Simulation summary

SrAu2Ga (P63/mmc), (11-20) surface, 11.3 Å film by GGA-PBEsol => surface energy σ 0.84 J m-2
BaPtNiAl5 (010) surface (Imm2, #44), 14.4 Å film by r²SCAN => surface energy σ 1.24 J m-2